1. ordered Cd0.25Mg0.5Zn0.25Te [P-42m], uniaxial [100] strain of +2%: PBEsol calculated direct band gap 1.428 eV
2. OZn [F-43m]: B3LYP calculated direct band gap 2.654 eV; vs experiment: band gap 3.27 eV (zinc blende)
3. Hf3Nb3Si2 [R32]: PBEsol DOS near EF (about ±0.2 eV) 1.223 states/eV per atom
4. NiAs-type AuSn: PBE DOS near EF (about ±0.2 eV) 0.332 states/eV per atom, ⟨vF⟩ 11.52 10⁵ m/s